DFT results

GGA-PBEsol run on monoclinic Ag3Zn2F8 (No. 12), (110) facet, 11.1 Å film finished: valence band maximum below the vacuum level = 7.0 eV
vdW-DF-C09 run on monoclinic Mg2TaN3 (No. 15), (110) facet, 5.0 Å film finished: valence band maximum below the vacuum level = 4.3 eV
PBEsol+D3 run on tetragonal Zn5S4Te (No. 82), (100) facet, 4.3 Å film finished: valence band maximum below the vacuum level = 5.5 eV
TM run on tetragonal LiAlSe2 (No. 122), (110) facet, 8.3 Å film finished: valence band maximum below the vacuum level = 6.2 eV
r²SCAN run on cotunnite-type MnF2, (001) facet, 6.9 Å film (remark: not the ground state) finished: valence band maximum below the vacuum level = 6.0 eV
DFT-LDA run on cubic SrAuBi (No. 216), (110) facet, 12.5 Å film finished: valence band maximum below the vacuum level = 3.6 eV
DFT-LDA run on monoclinic CsHgBrI2 (No. 11), (010) facet, 13.4 Å film finished: valence band maximum below the vacuum level = 6.2 eV
SCAN+rVV10 run on Ba2AuO2Br (R-3m), (11-20) surface, 6.4 Å film finished: valence band maximum below the vacuum level = 3.8 eV
DFT-LDA run on CsVCl6 (F-43m), (110) surface, 7.1 Å film finished: valence band maximum below the vacuum level = 7.2 eV
HSE run on orthorhombic Cs2Te3 (No. 71), (100) facet, 4.4 Å film finished: valence band maximum below the vacuum level = 3.9 eV
r²SCAN+rVV10 run on orthorhombic Ca2CdSb2 (No. 62), (001) facet, 8.7 Å film finished: valence band maximum below the vacuum level = 3.4 eV
r²SCAN+D3(BJ) run on monoclinic Sr2SnO2S2 (No. 12), (010) facet, 9.5 Å film finished: valence band maximum below the vacuum level = 3.7 eV